Task: estimate the r2SCAN molecular dynamics result for the recoil ejection of HfF from the surface of amorphous HfO$_{2}$ with 6.7 OH per nm², then with OH replaced by F at 5.0 per nm² (kick along the outward normal to the group HfF as a whole with ligands that it shared with its neighbours, which has 5 Hf-O and 1 F-Hf bonds to the surface and whose Hf lies 4.36 Å below the highest atom, 1.19 nm² cell at 0 K, one trajectory after a recoil of 26.71 eV, the departing fragment being the kicked atoms with any ligands that hung on them, less any that have broken away) (remark: may be off, as the trajectory didn't conserve energy well; a learned potential made the glass).
Answer: surface-ward force on the departing fragment at 10.3 fs 5.27 eV/Å, surface-ward force on the departing fragment at 20.8 fs 5.99 eV/Å, surface-ward force on the departing fragment at 32.8 fs 7.70 eV/Å, surface-ward force on the departing fragment at 44.8 fs 9.50 eV/Å, surface-ward force on the departing fragment at 58.3 fs 6.27 eV/Å and surface-ward force on the departing fragment at 76.3 fs 3.55 eV/Å